Simulation summary

hexagonal GaScO₃ (#194) was studied in r2SCAN, where its atomic volume equals 11.0 Å³ per atom.
NaScS2 (R-3m) was studied in GW (G0W0 from r2SCAN), where its theoretical band gap equals 3.40 eV.
Within r2SCAN, cubic AuCu₃H (#221) is found to have an E_f of 0.05 eV atom⁻¹.
CsPrCoS3 (Cmcm) was studied in r2SCAN+rVV10, where its E_f equals -1.55 eV atom⁻¹.
Rb3BaYZrSb4 (P1) was studied in HSE06, where its theoretical band gap equals 1.16 eV.
Within r2SCAN, the (10-10) surface of Mo2Zn3Ga (P63/mmc) (another cut) is found to have a surface energy of 2.02 J/m2.
Within HSE06, monoclinic RuP₄ (#15) is found to have a theoretical band gap of 1.86 eV. In experiments on RuP4 (r, CdP4 type, P21/c), the band gap is 0.38 eV (powder, 300 to 500 K, thermal gap, twice the resistivity activation energy, resistivity vs temperature).
tetragonal Sn₂Ru₄TiZr (#123) (temperature: 300) was studied in r2SCAN+rVV10, where its τ_4ph⁻¹/τ_tot⁻¹ for heat-carrying modes (r2SCAN-BTE, T = 300 K) equals 5.3 %, its κ-weighted median phonon MFP (r2SCAN, BTE, 300 K) equals 38.9 nm and its relative increase in κ_ph at T = 300 K with all elements monoisotopic (r²SCAN including dispersion forces) equals 22.1 %.
Within r2SCAN, Cu3AlGeS5 (P1) is found to have a D_calc of 4.08 g/cc and a cohesive energy of 3.98 eV atom⁻¹.
Cu2HgSiTeS3 (Cm) was studied in phonons at Γ and the response to a field (r2SCAN), where its AMSET input static dielectric constant ε_0 equals 15.6 and its effective polar optical phonon energy ħω_po equals 15 meV.
tetragonal La₃Ge₄Si₂N₁₁ (#100) was studied in r2SCAN, where its atomic volume equals 13.6 Å³ per atom.
Within phonons at Γ and the response to a field (r2SCAN+rVV10), rhombohedral ordered Sn₀.₅Ge₀.₅Te (#160) (temperature: 300, bands: hse06, carriers: electrons, doping: 19) is found to have an AMSET input static dielectric constant ε_0 of 157.8 and an effective polar optical phonon energy ħω_po of 17 meV.